Mn2Ti3O8 (P4332), (110) surface / r2SCAN meta-GGA / surface energy 0.90 J/m²